Simulation summary

With r2SCAN shifted to the HSE06 gap, we obtain for CaF6Os (R-3) a n_o(589 nm) of 1.55 and a real part of the refractive index for E ∥ c at 589 nm of 1.59.
Calculations on Mg(ClO3)2·2H2O (P21/c) with r2SCAN+rVV10 shifted to the HSE06 gap yield a n (E ∥ b, λ = 589 nm) of 1.53, a refractive index at 589 nm in a direction 14° from the a axis of 1.66 and a n at 589 nm along the indicatrix axis 21° from the crystallographic c axis of 1.69.
Calculations on Fe2KS3 (Cmcm) with r2SCAN shifted to the HSE06 gap yield a refractive index at 589 nm for light polarized along a of 2.95, a n (E ∥ b, λ = 589 nm) of 2.38 and a real part of the refractive index for E ∥ c at 589 nm of 3.00.
Calculations on CH5N7O3 (C2/c) with r2SCAN+rVV10 shifted to the HSE06 gap yield a refractive index at 589 nm in a direction 10° from the a axis of 1.58, a n (E ∥ b, λ = 589 nm) of 1.69 and a principal refractive index at 589 nm (axis nearly normal to the ab plane) of 1.81.